Computed values

Formula & Symmetry & Method & Remark & Result \\
\hline
Ba3Hf2S7 & I4/mmm & r²SCAN+rVV10 & - & energy separation between the two highest valence bands 0.03 eV \\
tetragonal Ca2Pt4GaAl3 & P-4m2 & r2SCAN & elastically unstable & ρ_calc 8.98 g/cm³ \\
tetragonal Zr5IrZn4 & P4/mmm & r2SCAN & - & average interband contribution to Im(ε) in the 800–2500 nm range 34 \\
Y2RuPd & P4/mmm & r2SCAN & - & free-carrier plasma energy without interband screening 3.75 eV; lowest bare plasma energy over all polarisations 2.73 eV; lowest plasmon excitation energy 11.49 eV; localized surface plasmon resonance quality factor −ε_1/ε_2 at 633 nm 0.22; solar absorptance α_s (opaque) 40 %; luminous transmittance T_lum for a 10 nm thin film 30 % \\
Sr3PdCu & P21/m & r2SCAN & - & energy width ΔE of the hyperbolic window 0.00 eV; average interband contribution to Im(ε) in the 800–2500 nm range 20 \\
cubic YScAgIn & F-43m & r2SCAN & - & interband part of Im ε(ω) at a photon energy of 3 eV 12; interband part of Im ε(ω) at a photon energy of 5 eV 8.7 \\
monoclinic Cs4HBr2F & P2/m & r²SCAN+rVV10 shifted to the HSE06 gap & - & index of refraction for b-polarized light (589 nm) 1.66; refractive index along the a axis at 589 nm 1.66; refractive index at 589 nm normal to the ab plane 1.68 \\
rhombohedral Ca3Ni6PtC2 & R-3m & r2SCAN & - & free-carrier plasma energy without interband screening 2.10 eV; localized surface plasmon resonance quality factor −ε_1/ε_2 at 633 nm 0.01; solar absorptance α_s (opaque) 46 %; luminous transmittance T_lum for a 10 nm thin film 28 %; energy width ΔE of the hyperbolic window 0.00 eV; average interband contribution to Im(ε) in the 800–2500 nm range 35 \\
Hg2Sb3Cl & C2/c & r²SCAN+rVV10 & - & number of electrons in occupied 5d states per Hg atom 9.9; occupied Hg 5d band center relative to the valence band maximum -6.71 eV; number of electrons in occupied 5s states per Sb atom 1.8; occupied Sb 5s band center relative to the valence band maximum -8.93 eV; number of electrons in occupied 5p states per Sb atom 3.4; occupied Sb 5p band center relative to the valence band maximum -2.55 eV \\
tetragonal La5BiAs4 & I4/mmm & r²SCAN+rVV10 & - & bulk modulus B 66 GPa \\
rhombohedral TlAcSeS & R3m & r²SCAN+rVV10 & - & conduction-band effective mass 0.88 mₑ \\
hexagonal Ca10Pt7Si3 & P63/mcm & r2SCAN & - & real part ε_1 of the complex permittivity for 633 nm light -8.1; absorptive part ε_2 of the complex permittivity for 633 nm light 16 \\
Rb5TlI6 & C2/m & r²SCAN+rVV10 & - & energy separation between the two highest valence bands 0.35 eV \\
Ca2EuSbO6 & Pc & r2SCAN & - & effective mass of holes in the b direction 8.3 mₑ; hole band mass in a direction inclined at 13° to [100] 12 mₑ; hole effective mass at 13 degrees from the direction perpendicular to the ab plane 20 mₑ \\
Ba4GaAs4 & P42/nmc & r²SCAN+rVV10 & - & interband part of Im ε(ω) at a photon energy of 3 eV 5.8; interband part of Im ε(ω) at a photon energy of 5 eV 8.5 \\
orthorhombic YRhIr2B2 & Cmmm & r2SCAN & - & plasma frequency 4.49 eV; root-mean-square Fermi velocity 5.83 ×10⁵ m/s; ρλ 14.9 ×10⁻¹⁶ Ω m²; minimum plasma frequency 3.02 eV; maximum Drude plasma frequency 6.44 eV; ρλ product along the best axis 7.68 ×10⁻¹⁶ Ω m² \\